Computed values

Compound	Space group	Theory	Isotropic Poisson ratio (VRH)	Longitudinal wave speed c_L in a polycrystal [km/s]	Polycrystalline shear wave velocity [km/s]	Debye temperature derived from elastic moduli [K]
Pd1 Pt1 Sc1 Y1	Amm2, No. 38	PBEsol	0.360	4.120	1.925	238.2
B2 ZrRu	Pm-3m	PET-OMAD-S (machine-learned potential)	0.316	5.500	2.854	371.0
K1 Na1 O6 Ta2	Fm-3m, No. 225	PBEsol	0.251	7.319	4.222	601.1
RhAuCu4	F-43m	HISS	0.331	4.462	2.244	318.8